Crystal  System  Functional  Remark  Shortest Mn-N distance from the solute [Å]  Shortest Mn-Co distance from the solute [Å]  Shortest Mn-Si distance from the solute [Å]  Shortest Mn-Al distance from the solute [Å]  QTAIM charge of the Mn solute [e]  Hirshfeld magnetic moment on the Mn solute atom [μ_B]
Mn_Si at the coincidence-site-lattice interface between Si-terminated CoSi2(111) and N-terminated wurtzite AlN(000-1)  most favorable segregation site, 1 solute per 1.10 nm², supercell with 9:13 surface cells, rotation angle 13.9°, in-plane strains in AlN of 0.7% and 0.7%  DFT-r2SCAN  an idealized interface, with no sites tried inside the AlN  2.17  2.51  2.51  2.61  0.92  3.73